Computed values

| formula | space group | method | magnetic moment [μB per atom] |
|---|---|---|---|
| CrPd₆Ag | P4/mmm | r2SCAN | 0.00 |
| FeNiPt₂ | Cmmm | r2SCAN | 1.26 |